Calculated properties

| formula | space group | functional | wavenumber of the lowest-lying optical phonon at the Brillouin zone centre (negative if imaginary) [cm-1] |
|---|---|---|---|
| Ni4Si3Ti | Cmm2 | PBEsol | 103.5 |
| AgHfMgZr | P4mm | PET-MAD-S 1.6 (machine-learned potential) | 94.08 |
| carbon diselenide | Pa-3 | rVV10 | 25.78 |
| CoHfPtZr | F-43m | MACE-MPA-0 (machine-learned potential) | -51.56 |
| Ga3Al3As4Sb2 | P3m1 | PET-OMAD-S (machine-learned potential) | 34.81 |
| Cu5Fe | Cmmm | PBEsol | 152.8 |
| Fe7Pd | I4/mmm | SevenNet-0 (machine-learned potential) | 73.65 |
| Ga2Al2P3Sb | R3m | PET-MAD-S 1.6 (machine-learned potential) | 50.56 |